DFT results

Calculations on RbLa2C6O6N6Cl (P63/m) with HSE06 yield a calculated energy gap of 5.9 eV.
With r2SCAN+rVV10, we obtain for rhombohedral GaInSe3 (R3m) a calculated energy gap of 0.8 eV.